Computed values

1. zinc-blende GaAs (F$\bar{4}$3m), Cr$_{Ga}$, neutral charge state, spin magnetic moment 3 μ$_{B}$: HSE06 (remark: rough, as its electronic state depends on the k-points; rough, as an atom is too loosely held to be harmonic) stretching force constant between Cr and As (the 4 nearest As) 6.0 eV/Å²